Simulation summary

CaHgPbSe3 in P-6 | DFT-PBE (remark: without LO-TO splitting) | ω_max(Γ): 208 cm⁻¹
LaYO3 in P3m1 | PBE0 | calculated bandgap: 6.4 eV
LaGe2 in P6/mmm, hexagonal | DFT (LDA) | cell volume per atom: 23 Å³ per atom
c-HfO2 | DFT-PBEsol | static dielectric constant ε0: 34 [experiment: static permittivity = 22 (single crystal, 298 K, stabilized with 15% yttria)]
Cd4Hg2SSe5 in P3m1, trigonal | PET-OMAD-S (machine-learned potential) | arithmetic mean of the Voigt and Reuss shear moduli: 14.02 GPa | isotropic Young's modulus in the Voigt–Reuss–Hill (VRH) scheme: 38.57 GPa | elastic tensor component C11: 70.74 GPa | elastic tensor component C12: 44.99 GPa | elastic tensor component C13: 38.23 GPa | elastic tensor component C33: 82.32 GPa
ScIn2AlO6 in Cm | r2SCAN+D3(BJ) (remark: doubtful) | hole effective mass (harmonic mean over directions): 3.178 mₑ
InAlP2 in P-4m2, tetragonal, under uniaxial strain of +0.5% in the [001] direction | DFT-PBEsol | static dielectric constant ε0: 12
Sn2S3Se in P21/m, monoclinic, (001)-plane biaxial strain: -1.5% | PET-OMat-S+D3(BJ) (machine-learned potential) | cell volume per atom: 23 Å³ per atom
HfTiSi4 in F222, orthorhombic | DFT-PBE | electronic DOS in a window of about ±0.2 eV centered on the Fermi energy: 0.343 states/eV per atom
Hf2ZrTiO8 in Cmmm, orthorhombic, (010)-plane biaxial strain: +2.4% | DFT-PBEsol | cell volume per atom: 12 Å³ per atom
BiInS2Te in Imm2, orthorhombic | r2SCAN+SOC (remark: doubtful: it includes the strain energy of another functional's geometry) | E_f: -0.3 eV atom⁻¹
double perovskite Ba2ScTaO6 | LAK | cell volume per atom: 14 Å³ per atom